Computed values

| compound | symmetry | system | theory | WF [eV] |
|---|---|---|---|---|
| Ag-Cu-Al compound Ag$_{3}$CuAl$_{3}$ | I4mm, tetragonal | (110) slab, 6.3 Å film | r2SCAN | 4.4 |
| Rh-Ni compound RhNi$_{4}$ | I4/m, tetragonal | (100) slab, 8.4 Å film | r²SCAN+rVV10 | 4.7 |
| La-Sc-Zn compound LaSc$_{5}$Zn$_{4}$ | P4/mmm, tetragonal | (101) slab, 13.1 Å film | PBEsol | 3.6 |
| Ta-Nb-V compound Ta$_{3}$NbV | C2/m, monoclinic | (100) slab, 6.6 Å film | PBEsol | 3.9 |
| V-W-Mo compound V$_{3}$W$_{2}$Mo$_{3}$ | Immm, orthorhombic | (010) slab, 10.9 Å film | N12 | 4.4 |
| CaScSb (calcium scandium antimonide) | I4/mmm, tetragonal | (100) slab, 8.9 Å film | mBEEF | 3.4 |
| Mo-Cr compound MoCr$_{4}$ | I4/m, tetragonal | (110) slab, 9.1 Å film | BEEF-vdW | 4.1 |
| Ti$_{5}$V$_{3}$C$_{2}$N$_{2}$ (010) surface | Cm, monoclinic | 3.4 Å film | SOGGA | 3.6 |